Calculated properties

[r²SCAN+SOC] Cr3Si-type Ta3Pt, palladium at the platinum position, substitution level 1/8 (remark: doubtful: it includes the strain energy of another functional's geometry): substitution energy = 1.25 eV
[rVV10] Mo1 S1 Te3 Ti1 (P3m1), tantalum at the titanium position, substitution level 1/4: substitution energy = 0.97 eV
[r²SCAN+SOC] C6 Ge2 Si5 Sn3 (P1), antimony at the silicon position (site 5 of 5), substitution level 1/10 (remark: doubtful: it includes the strain energy of another functional's geometry): substitution energy = 1.09 eV
[HSE06] orthorhombic Ga2Se3 (Imm2), Al substituting for Ga, 1 in 18: substitution energy = -0.71 eV
[PBEsol] B2 Mo3 (P4/mbm), scandium at the molybdenum position (6-fold site), substitution level 1/18: substitution energy = -0.62 eV
[PBEsol] monoclinic CaGe2O5, carbon at the germanium position (6-fold site), substitution level 1/8: substitution energy = 4.46 eV
[optB88-vdW] mitrofanovite Pt3Te4 (R-3m), Re substituting for Pt (next to 3 Pt and 3 Te), 1 in 12 (remark: doubtful: it includes the strain energy of another functional's geometry): substitution energy = 2.02 eV
[HSE06] F6 Ir1 Zn1 (R-3), antimony at the iridium position, substitution level 1/4 (remark: doubtful: it includes the strain energy of another functional's geometry): substitution energy = -3.62 eV
[LDA] rhombohedral LaGaO3 (R-3c), cadmium at the gallium position, substitution level 1/6 (remark: doubtful: it includes the strain energy of another functional's geometry): substitution energy = 4.93 eV
[r2SCAN] Al4 Ca2 Pd1 Pt3 (P-4m2), gold at the platinum position (4-fold site), substitution level 1/12: substitution energy = 1.11 eV
[r2SCAN] MgTa2O6 (P42/mnm), Ge substituting for Ta, 1 in 8: substitution energy = 7.13 eV
[N12] Mg3Sc12Zr (P4/mmm), La substituting for Sc (site 2 of 5), 1 in 24 (remark: doubtful: it includes the strain energy of another functional's geometry): substitution energy = 0.41 eV
[r²SCAN+D3(BJ)-ATM] B7 Mg1 (C2/m), phosphorus at the boron position (site 1 of 5), substitution level 1/56: substitution energy = 3.50 eV
[r2SCAN] 2H-BaNiO3 (P63/mmc), beryllium at the oxygen position, substitution level 1/18 (remark: doubtful): substitution energy = 0.88 eV
[MACE-MPA-0 (machine-learned potential)] Co4 Ir1 Zr1 (F-43m), rhodium at the cobalt position, substitution level 1/16: substitution energy = 0.16 eV
[PET-OMat-S (machine-learned potential)] Cu1 Ni2 Ti1 (Pmmn), magnesium at the titanium position, substitution level 1/8: substitution energy = 1.04 eV
[GAM] Pd3Cu3In2 (Pmmm), Pt substituting for Pd (site 2 of 3), 1 in 12 (remark: doubtful: it includes the strain energy of another functional's geometry): substitution energy = 0.01 eV
[PBEsol] orthorhombic perovskite YGaO3, cadmium at the yttrium position, substitution level 1/8: substitution energy = 8.29 eV
[optB88-vdW] Zr3CuAl3Si2 (P31m), Zn substituting for Al, 1 in 9 (remark: doubtful: it includes the strain energy of another functional's geometry): substitution energy = 0.43 eV
[r²SCAN+D3(BJ)-ATM] Sn1 Ti3 (Pm-3m), arsenic at the tin position, substitution level 1/8: substitution energy = -0.76 eV
[PBEsol] VWMoMn (F-43m), Nb substituting for V, 1 in 8: substitution energy = 0.31 eV
[vdW-DF3-opt1] kesterite Cu2ZnSnSe4 (I-4), tellurium at the copper position (site 1 of 2), substitution level 1/8 (remark: doubtful: it includes the strain energy of another functional's geometry): substitution energy = 2.05 eV
[HSE06] Y2ScZn (P4mm), Zr substituting for Y (next to 1 Sc, 8 Y and 4 Zn), 1 in 16: substitution energy = 0.57 eV
[LDA] perovskite LaTiO3 (Pnma), hydrogen at the oxygen position (4-fold site), substitution level 1/24 (remark: doubtful: it includes the strain energy of another functional's geometry): substitution energy = 5.52 eV